amorphous phase of InGaZnO4 (270 K/ps quench), O atom (bonded to 3 Ga and 1 Zn; to 3 Ga without the defect; 2.63 Å from the defect) at interstitial H (charge -1; as H on metal; nearest metals Ga at 1.7 Å, In at 2.3 Å, Ga at 2.5 Å, Ga at 2.6 Å and Zn at 3.1 Å) by r²SCAN (remark: such values missed their lab check; a learned potential made the glass; usually not the lowest form at this charge) -> ¹⁷O NMR quadrupolar coupling parameter C_Q 4.47 MHz, electric-field-gradient (EFG) asymmetry η 0.09